1. PbLu2TiO6 (P21/m): r2SCAN magnetic moment 0.00 μB per atom
2. Na2O2 (Immm): G0W0 with the Bethe-Salpeter equation (from r²SCAN) (remark: estimated for the indirect exciton, with the direct one at 3.65 eV) theoretical optical gap by G0W0 and the Bethe-Salpeter equation 3.36 eV
3. K2MgNiF6 (P4/mmm): r²SCAN+rVV10 density 3.64 g/cm³, energy above competing phases 1 meV/atom, cohesive energy 4.54 eV/atom
4. Ti3Cu2As4 (R-3m): r2SCAN theoretical band gap 0.00 eV
5. GdCu2O4 (C2/c): r2SCAN volume 11.1 Å³ per atom
6. K2GdO3 (P2/m): r2SCAN density 4.52 g/cm³, energy above competing phases 41 meV/atom, cohesive energy 4.67 eV/atom
7. La4Zr3O12 (P1): PBE density 5.93 g/cm³, cohesive energy 7.27 eV/atom
8. Sr3CrIr2O9 (P4/mmm): HSE06 band gap by HSE06 0.00 eV